First-principles data

Task: estimate the rev-vdW-DF2//r2SCAN+rVV10 result for the reaction BCl* → B* + Cl* (decomposition of an adsorbed fragment; the group's Cl moves to a surface Ge atom that is two bonds from its site) bridging the two atoms of one dimer (Ge and Ge) on otherwise clean Si(001)-2×1 with a top layer of Ge (simulation box cross-sectional area: 2.36 nm2) (remark: r2SCAN+rVV10 missed its lab check on barriers; a state with two lone dangling bonds may have a lower, spin-polarized form; the reference surface isn't in its lowest form).
Answer: activation energy 1.37 eV and backward energy barrier 0.42 eV